First-principles data

## C14H8Cl2N4O2 (C2/m, monoclinic)
r2SCAN+rVV10 results
electron occupation of the 2p subshell per carbon atom: 2.6
barycentre of the filled part of the C 2p band referenced to the valence band edge Ev: -4.80 eV
electron occupation of the 1s subshell per hydrogen atom: 0.7
barycentre of the filled part of the H 1s band referenced to the valence band edge Ev: -5.55 eV
electron occupation of the 2p subshell per oxygen atom: 4.3
barycentre of the filled part of the O 2p band referenced to the valence band edge Ev: -4.69 eV

## La2Au4Ga3Sn (P-4m2)
r2SCAN results
electron occupation of the 5p subshell per tin atom: 2.8
Sn 5p-band center vs. EF (occupied states): -3.48 eV